DFT results

Crystal, Symmetry, Case, Method, Remark, Result
α-quartz silicon(IV) oxide, P3221, "Mg_Si–C_O complex, charge -1, spin 1/2, about C1 symmetry, nucleus: Si with 4 O at 1.60 to 1.63 Å, 2.9 Å from the atom with the most spin", HSE06, -, net spin on the atom (in its Voronoi cell) 0.011 electrons; net s spin on the atom (in its PAW sphere) 0.001 electrons; net p spin on the atom (in its PAW sphere) 0.004 electrons; net d spin on the atom (in its PAW sphere) 0.004 electrons
rutile titanium(IV) oxide, P42/mnm, "Fe_Ti, charge +2, spin 2, about Cs symmetry, nucleus: Fe with 6 O at 1.76 to 1.91 Å, part of the defect and with the most spin", DD-PBE0 on HSE06 geometries, -, net spin on the atom (in its Voronoi cell) 2.349 electrons
elemental silicon (Si), -, "N_i–Sn_Si complex, charge 0, spin 1/2, about Cs symmetry, nucleus: Si with 3 Si at 2.34 to 2.37 Å and 1 Sn at 2.64 Å, 5.77 Å from the atom with the most spin", r2SCAN on HSE06 geometries, sensitive to the k-mesh, net spin on the atom (in its Voronoi cell) 0.083 electrons
baddeleyite-type hafnium dioxide, -, "Na_Hf, charge -2, spin 1/2, about C1 symmetry, nucleus: Hf with 7 O at 2.04 to 2.26 Å, 4.01 Å from the atom with the most spin", PBEsol on HSE06 geometries, this charge is never the stable one, net spin on the atom (in its Voronoi cell) 0.008 electrons
beta-Si3N4, P63/m, "C on N's site next to C on N's site, charge -1, spin 1/2, on the N site with 3 Si at a mean 1.73 Å and the N site with 3 Si at a mean 1.73 Å, about C3h symmetry, nucleus: Si with 4 N at 1.73 Å, 3.88 Å from the atom with the most spin, mean of 3 alike", r2SCAN on HSE06 geometries, this charge is never the stable one, net spin on the atom (in its Voronoi cell) 0.000 electrons
diamond (carbon), -, "Va_C–O_C complex, charge -2, spin 1, about Cs symmetry, nucleus: C with 4 C at 1.54 to 1.55 Å, 4.42 Å from the atom with the most spin, mean of 2 alike", r2SCAN on HSE06 geometries, -, net spin on the atom (in its Voronoi cell) 0.027 electrons
InGaZnO4, P2/m, "Hf on In's site next to interstitial O, Ga and Zn ordered in rows, charge +2, spin 1/2, on the In site with 6 O at a mean 2.19 Å, about Cs symmetry, nucleus: O with 1 O at 1.32 Å, 1 Ga at 2.22 Å and 1 Hf at 2.30 Å, part of the defect and with the most spin", r2SCAN on HSE06 geometries, -, net spin on the atom (in its Voronoi cell) 0.472 electrons
4H-SiC, P63mc, "F on C's site next to interstitial O, 4H polytype, charge 0, spin 1/2, on the quasi-cubic site of C, about Cs symmetry, nucleus: Si with 4 C at 1.87 to 1.90 Å, 3.06 Å from the atom with the most spin", DD-PBE0 on HSE06 geometries, probably depends on the cell's size, net spin on the atom (in its Voronoi cell) 0.026 electrons
zinc-blende SiGe, F-43m, "vacancy of Ge, an ordered alloy, charge -2, spin 1, about D2d symmetry, nucleus: Si with 4 Ge at 2.40 to 2.41 Å, 4.19 Å from the atom with the most spin, mean of 8 alike", HSE06, "a lower, rearranged state exists; the state is in doubt", net spin on the atom (in its Voronoi cell) 0.018 electrons; net s spin on the atom (in its PAW sphere) 0.001 electrons; net p spin on the atom (in its PAW sphere) 0.007 electrons
zinc-blende GaP, F-43m, "interstitial P, charge 0, spin 1/2, about Cs symmetry, nucleus: P with 4 Ga at 2.33 to 2.37 Å, 4.66 Å from the atom with the most spin, mean of 2 alike", r2SCAN on HSE06 geometries, -, net spin on the atom (in its Voronoi cell) 0.031 electrons
gallium monoarsenide (GaAs), -, "Va_As, charge +2, spin 1/2, about C3v symmetry, nucleus: As with 4 Ga at 2.45 to 2.46 Å, 6.03 Å from the atom with the most spin, mean of 6 alike", HSE06, this charge is never the stable one, net spin on the atom (in its Voronoi cell) 0.004 electrons; net s spin on the atom (in its PAW sphere) 0.001 electrons; net p spin on the atom (in its PAW sphere) 0.001 electrons
disilicon dinitride oxide (Si2N2O), Cmc21, "Va_N–F_O complex, charge -1, spin 1/2, about C1 symmetry, nucleus: Si with 3 N at 1.75 to 1.77 Å and 1 Si at 2.51 Å, 2.51 Å from the atom with the most spin", PBEsol on HSE06 geometries, -, net spin on the atom (in its Voronoi cell) 0.172 electrons